Calculated properties

Crystal, Space group, Case, Theory, Remark, E_form [eV/atom]
ZrTiSi, I4/mmm, -, HSE06, doubtful: it includes the strain energy of another functional's geometry, -0.83
Au₂Ag₂Sn intermetallic, C2/c, -, PET-MAD-S 1.6 (machine-learned potential), -, -0.03
potassium sodium copper sulfide KNaCu₂S₂, Imm2, -, PET-MAD-S 1.6+D3(BJ) (machine-learned potential), -, -0.86
strontium lutetium fluoride SrLu₂F₈, C2/m, -, PBEsol, -, -4.03
Cs2SnCl2At2, I4/mmm, -, r2SCAN, -, -1.60
In₂SeS, Pmn2₁, "nanosheet, 1L", MACE-MPA-0+D3(BJ) (machine-learned potential), -, -0.49
potassium nickel chloride K₂NiCl₅, I4mm, -, r2SCAN+rVV10, -, -1.58
aluminum hafnium zirconium carbide Al₄HfZr₂C₆, R-3m, -, PET-OMAD-S (machine-learned potential), -, -0.49